Crystal  Symmetry  Case  Theory  Remark  Result
non-crystalline Al2O3 with OH, rearranged, then with added HF at an areal density of 3.6 nm⁻²  -  recoil ejection of AlF from the surface, Al at z_top − 3.63 Å (z_top = highest atom), AlF kicked as one unit along the outward normal with its shared ligands, bonded to the surface via 5 Al-O and 1 F-Al, A = 1.11 nm², T = 0 K, 24.94 eV recoil, single trajectory, fragment = kicked atoms + ligands that went with them − any that came off  r2SCAN molecular dynamics  a learned potential made the glass  spin moment integrated in the departing fragment's atomic spheres at 52.89 fs 0.00 Bohr magnetons; spin moment integrated in the departing fragment's atomic spheres at 68.97 fs 0.09 Bohr magnetons; spin moment integrated in the departing fragment's atomic spheres at 90.73 fs 0.23 Bohr magnetons; spin moment integrated in the departing fragment's atomic spheres at 127.37 fs 0.25 Bohr magnetons
cubic Mo3Si (trimolybdenum silicide)  Pm-3n  vacancy-assisted Sb migration, replacing molybdenum, with a molybdenum-site vacancy as its partner  PBEsol on r2SCAN geometries  the same calculation in r2SCAN missed its lab check; an upper bound  extrinsic diffusion activation energy (fixed vacancy concentration) 1.44 eV
reaction TiCpCl3* → TiCpCl2* + Cl* on Al-terminated γ-TiAl(110) precovered with 6.6 H per nm²  -  surface cell area 1.37 nm²  optB88-vdW//rev-vdW-DF2  the same calculation in rev-vdW-DF2 missed its lab check on clean surfaces' barriers; the layer rearranges into a lower form than its reference; counts from the reactant's rearranged layer; the top may be too high, as its layer is in a higher form than the reactant's  activation energy (E_a) relative to the adsorbed reactant state 0.12 eV
Pca2₁ ZrO2 with Ba on 3.12% and W on 3.12% of the cation sites  -  0 GPa, one Zr30BaWO64 quasirandom supercell, spatially uniform +P to −P switching, tetragonal pathway  HSE06 on r2SCAN+rVV10 geometries  -  theoretical electronic band gap (at the transition state) 4.17 eV